LDA run on AgCu₃Zn₄ (space group P4/mmm), uniaxially strained by +0.75% along [001] finished: density of states within about 0.2 eV of the Fermi energy = 0.250 states/eV per atom, E_strain = 0.148 meV/atom, axial stress under uniaxial loading (tensile positive) = 0.396 GPa
PET-OMat-S (machine-learned potential) run on Ta₄Re (space group I4/m) finished: enthalpy of formation = -0.20 eV/atom
SOGGA run on Ta₂Ga (space group I4/mmm) finished: average volume per atom = 16.6 Å^3/atom
HSE run on ordered Cd₀.₅Zn₀.₅Se₀.₈₇₅Te₀.₁₂₅ (space group Pmm2), applied [001]–[100] shear of +1.5% finished: mean nearest-neighbour distance = 2.536 angstrom, shortest center-to-vertex distance in the Te coordination polyhedron = 2.609 angstrom, distance from tellurium to the furthest atom in its first coordination sphere = 2.780 angstrom
HSE run on HfGaB4 (space group Immm) (remark: doubtful: it includes the strain energy of another functional's geometry) finished: enthalpy of formation = -0.28 eV/atom
GGA-PBEsol run on Mg2MnWO6 (space group P21/c), spins ferromagnetic finished: net magnetization = 0.50 μB/atom
GGA-PBEsol run on La₂Mo₂C₃ (space group C2/m), +3% (100) biaxial strain finished: E_strain = 13.83 meV/atom, ⟨σ∥⟩ (tension positive) = 4.457 GPa
r2SCAN+D3(BJ) run on C₄N₅S₃ (space group P-1), at p = 2 GPa finished: density of states within about 0.4 eV of the Fermi energy = 0.161 states/eV per atom
HSE run on Fe₃Al₄ (space group I4/mmm) finished: net magnetization = 1.00 μB/atom
PBEsol+D3(BJ) run on C₅H₁₄ClN₃ (space group P2₁/c), at p = 8 GPa finished: calculated minimum direct band gap = 4.280 eV
r²SCAN run on Sn₂PbBi₂ (space group I4/mmm), same cell size and shape as Sn₂HgBi₂ finished: mean nearest-neighbour distance = 3.315 angstrom, average distance from the Pb site to its 8 nearest neighbors = 3.941 angstrom
PET-OMAD-S (machine-learned potential) run on Hf₂InP (space group P6₃/mmc), +1.5% (0001) biaxial strain finished: average volume per atom = 20.4 Å^3/atom
SevenNet-0 (machine-learned potential) run on RbScTe₂ (space group P6₃/mmc) finished: elastic stiffness constant C44 = 11.48 GPa, Hill-averaged Poisson ratio = 0.299, longitudinal sound velocity vl (polycrystalline) = 2.995 km s⁻¹, transverse sound velocity vt of the polycrystalline aggregate = 1.604 km s⁻¹, Debye temperature (elastic) = 162.9 K
r²SCAN run on CdZnO2 (space group P3m1), +1% uniaxial strain along [1-100], other dimensions held finished: mean nearest-neighbour distance = 2.041 angstrom, shortest center-to-vertex distance in the Zn coordination polyhedron = 1.948 angstrom, distance from zinc to the furthest atom in its first coordination sphere = 2.051 angstrom
r2SCAN+rVV10 run on LiNi₂ (space group Imma) finished: enthalpy of formation = 0.09 eV/atom
rev-vdW-DF2 run on niobia (space group P-1), at p = 12 GPa finished: calculated minimum direct band gap = 2.255 eV [measured: Nb2O5 (orthorhombic, Pbam) at ambient pressure: band gap = 3.5 eV]
LDA run on Nb₁₇O₄₇ (space group P2/m) finished: density of states within about 0.4 eV of the Fermi energy = 0.576 states/eV per atom
GGA-PBEsol run on Rb3FeO4 (space group I4/mmm) (remark: doubtful) finished: electron effective mass m* = 2.41 m_e
LDA run on Sr3V2O8 (space group C2), +1.6% biaxial strain in the (001) plane (remark: doubtful: the differences between the cells may be largely numerical noise or rounding) finished: electron effective mass m* = 1.89 m_e
HSE run on SnGe₅SeTe₅ (space group Cm) finished: calculated minimum direct band gap = 0.850 eV
GGA-PBEsol run on ordered Cd₀.₅Mg₀.₅Se (space group Cmc2₁) finished: enthalpy of formation = -0.81 eV/atom
r²SCAN run on NbZrTi₂O₈ (space group P422) finished: maximum site-projected spin moment = 0.764 Bohr magnetons
r²SCAN run on CoNiSi₂ (space group P2₁) finished: average volume per atom = 10.8 Å^3/atom
r²SCAN run on Nb₅Se₄ (space group I4/m), uniaxially strained by -0.75% along [100] finished: density of states within about 0.2 eV of the Fermi energy = 0.515 states/eV per atom, E_strain = 0.275 meV/atom, axial stress under uniaxial loading (tensile positive) = -0.610 GPa